Simulation summary

Formula & Symmetry & System & Method & Cubic forces at classical thermal displacements percent of harmonic & Four phonon percent of heat carrying phonons scattering & Tunnelling percent of conductivity \\
\hline
CdSeO3 (cadmium selenite) & Pnma & at a temperature of 300 K & r2SCAN & 16 & 7 & 8 \\
inverse spinel CuGa2O4 & Imma & at 300 K & r2SCAN & 17 & 4 & 2 \\
KPaAs2 & R-3m & at a temperature of 300 K & r2SCAN+rVV10 & 20 & 8 & 1 \\
Bi3Se4 & R-3m & at a temperature of 300 K & r2SCAN+rVV10 & 26 & 8 & 19 \\
Mo5Ge3 & I4/mcm & at a temperature of 300 K & r2SCAN & 13 & 5 & 5 \\
MnAl2Se3S & P1 & at a temperature of 300 K & r2SCAN & 18 & 8 & 1 \\
BaPr2In2O7 & P42/mnm & at 300 K & r2SCAN & 16 & 6 & 22 \\
Na2NiO2 & Cmc21 & at a temperature of 300 K & r2SCAN+U & 19 & 14 & 4 \\